compound  symmetry  system  method  remark  result
SrCuPb  P63/mmc  -  PBEsol  -  mean density of states in a window of roughly ±0.2 eV centred on EF 0.836 states/eV per atom
YSi2  P6/mmm  -  rev-vdW-DF2  -  mean density of states in a window of roughly ±0.2 eV centred on EF 0.585 states/eV per atom; mean carrier speed at the Fermi energy 6.933 10⁵ m/s
HfPt5Al  P4/mmm  -  PBEsol  -  mean density of states in a window of roughly ±0.2 eV centred on EF 0.340 states/eV per atom; Hill shear modulus 98.99 GPa; E_Hill 258.1 GPa; elastic constant C11 333.7 GPa; elastic constant C12 177.2 GPa; elastic constant C13 164.2 GPa
BaCu3In  I4mm  -  HSE06  -  mean density of states in a window of roughly ±0.2 eV centred on EF 0.311 states/eV per atom
Ag2Cu  P4/mmm  -  r2SCAN+SOC  -  mean density of states in a window of roughly ±0.2 eV centred on EF 0.280 states/eV per atom
Ba2Mg3Zn  R-3m  -  PBEsol  -  mean density of states in a window of roughly ±0.2 eV centred on EF 1.055 states/eV per atom; Drude plasma energy ħω_p averaged over directions 3.521 eV; basal-plane Drude plasma energy ħω_p 3.422 eV; unscreened plasma frequency along c 3.711 eV; (ρλ)_avg over directions 14.13 10⁻¹⁶ Ω m²; bulk resistivity × MFP, basal plane 15.23 10⁻¹⁶ Ω m²
Ta2WSi2  P4/mbm  -  r2SCAN  -  mean density of states in a window of roughly ±0.2 eV centred on EF 0.481 states/eV per atom
HfV5W2  I4/mmm  -  LDA  -  mean density of states in a window of roughly ±0.2 eV centred on EF 1.539 states/eV per atom
WAg2Cu  Pmmm  -  HSE06  -  mean density of states in a window of roughly ±0.2 eV centred on EF 0.384 states/eV per atom; mean carrier speed at the Fermi energy 5.664 10⁵ m/s
CrC (chromium monocarbide)  Fm-3m  (110)-plane biaxial strain: +1.6%, cell clamped out of plane  PBEsol  -  mean density of states in a window of roughly ±0.2 eV centred on EF 1.079 states/eV per atom; mean carrier speed at the Fermi energy 2.593 10⁵ m/s; spin polarization near EF 47.12 %; maximum spin magnetic moment on a single atom 1.049 μB; E_strain 9.158 meV/atom; half-trace of the in-plane stress tensor (compression negative) 8.735 GPa
AgCu2I4  P-42m  biaxially strained by +2.4% in the (001) plane  HSE06  doubtful: the k-mesh, or the interpolation on it, may be too coarse  mean density of states in a window of roughly ±0.2 eV centred on EF 0.810 states/eV per atom
Cu3Al5  Fmm2  constrained to the Ag3Al5 lattice  HISS  -  mean density of states in a window of roughly ±0.2 eV centred on EF 0.274 states/eV per atom
MnAgGa  P63/mmc  constrained to the MnCuGa lattice  MS-PBEl  -  mean density of states in a window of roughly ±0.2 eV centred on EF 0.485 states/eV per atom; spin polarization near EF -34.85 %; maximum spin magnetic moment on a single atom 3.224 μB
SrIrSn  P4/nmm  -  r2SCAN+SOC  -  mean density of states in a window of roughly ±0.2 eV centred on EF 0.542 states/eV per atom
rutile iridium dioxide  -  -  mBEEF  -  mean density of states in a window of roughly ±0.2 eV centred on EF 0.480 states/eV per atom
Ba2AuIn3  Cm  +3% biaxial strain in the (001) plane  r2SCAN  -  mean density of states in a window of roughly ±0.2 eV centred on EF 0.655 states/eV per atom; E_strain 11.18 meV/atom; half-trace of the in-plane stress tensor (compression negative) 1.842 GPa
SrCaCu2As2  P-3m1  -  PBEsol  -  mean density of states in a window of roughly ±0.2 eV centred on EF 0.125 states/eV per atom; Hill shear modulus 46.59 GPa; E_Hill 113.8 GPa; elastic constant C11 166.3 GPa; elastic constant C12 44.09 GPa; elastic constant C13 34.91 GPa
RuPtCuAl  F-43m  -  N12  -  mean density of states in a window of roughly ±0.2 eV centred on EF 0.879 states/eV per atom; mean carrier speed at the Fermi energy 3.538 10⁵ m/s; Hill shear modulus 82.93 GPa; E_Hill 219.7 GPa; elastic constant C11 278.4 GPa; elastic constant C12 173.3 GPa
A15 niobium-germanium  -  uniaxial strain ε = +0.75% along [110]  HSE06  -  mean density of states in a window of roughly ±0.2 eV centred on EF 0.932 states/eV per atom; longitudinal stress in uniaxial tension (+) or compression (−) 2.243 GPa
HgTe (mercuric telluride)  P63/mmc  -  LAK  -  mean density of states in a window of roughly ±0.2 eV centred on EF 0.475 states/eV per atom; mean carrier speed at the Fermi energy 5.416 10⁵ m/s
Mg2IrAl3  R-3m  -  PBEsol+SOC  -  mean density of states in a window of roughly ±0.2 eV centred on EF 0.348 states/eV per atom
Sc3PtGa2Al3  P-62m  -  HSE06  -  mean density of states in a window of roughly ±0.2 eV centred on EF 0.185 states/eV per atom
TiCu2Al  F-43m  constrained to the TiCu2Ga lattice  r2SCAN  -  mean density of states in a window of roughly ±0.2 eV centred on EF 0.543 states/eV per atom; mean carrier speed at the Fermi energy 3.554 10⁵ m/s; Drude plasma energy ħω_p averaged over directions 4.139 eV; (ρλ)_avg over directions 11.51 10⁻¹⁶ Ω m²
LaPdGeC  P4/nmm  -  HSE06  -  mean density of states in a window of roughly ±0.2 eV centred on EF 0.300 states/eV per atom
VAgGa  P4/nmm  -  vdW-DF2  -  mean density of states in a window of roughly ±0.2 eV centred on EF 0.518 states/eV per atom
SnGe2C  R3m  P = 2 GPa  r2SCAN+SOC  -  mean density of states in a window of roughly ±0.2 eV centred on EF 0.039 states/eV per atom
NbRu3RhAl3  Amm2  -  BLYP  -  mean density of states in a window of roughly ±0.2 eV centred on EF 0.336 states/eV per atom
Ta2Co  I4/mcm  +2% biaxial strain in the (110) plane, other dimensions held  vdW-DF-cx  doubtful: the average over energy may be far from the value at the Fermi level itself, and can even change the other way  mean density of states in a window of roughly ±0.2 eV centred on EF 0.926 states/eV per atom
CdCo2P2  I4/mmm  -0.75% biaxial strain in the (100) plane  r2SCAN  -  mean density of states in a window of roughly ±0.2 eV centred on EF 0.602 states/eV per atom; E_strain 1.267 meV/atom; half-trace of the in-plane stress tensor (compression negative) -2.046 GPa
YVOSe2  C2/m  P = 2.5 GPa  PBEsol+SOC  -  mean density of states in a window of roughly ±0.2 eV centred on EF 0.742 states/eV per atom; maximum spin magnetic moment on a single atom 1.868 μB; maximum absolute site-resolved orbital moment m_orb 0.047 μB
PtAu3  C2/m  (001)-plane biaxial strain: +2.4%, cell clamped out of plane  PBEsol  doubtful: the average over energy may be far from the value at the Fermi level itself, and can even change the other way  mean density of states in a window of roughly ±0.2 eV centred on EF 0.413 states/eV per atom
Ca2Pd2Ag  Immm  -  r2SCAN+rVV10  -  mean density of states in a window of roughly ±0.2 eV centred on EF 0.305 states/eV per atom